formula  space group  method  mean interband ε2 from 800 to 2500 nm
hexagonal TiP  #194  r²SCAN  26
tetragonal YNbRu2  #123  r²SCAN  33
tetragonal SrAuZn2Ge  #107  r²SCAN  11
trigonal PdPtAl3  #156  r²SCAN  13
ScPd4Ag3  I4/mmm  r²SCAN  40
orthorhombic Sc2Zr5In  #38  r²SCAN  50
tetragonal Ni5InAl4  #123  r²SCAN  7.7
Ba3CaGa3  P63/mmc  r²SCAN  20
Ba2Cu3InGe4  P-4m2  r²SCAN  22
tetragonal RuCuSn4  #140  r²SCAN  23
LaYC  Pmmn  r²SCAN+rVV10  13
GdMnGe  Pnma  r²SCAN  26
La2SnN  Cccm  r²SCAN+rVV10  20
BaAgZnGe2  I-4m2  r²SCAN  15
orthorhombic TiZnSn  #65  r²SCAN  29
monoclinic BaAg2Bi2  #11  r²SCAN+rVV10  16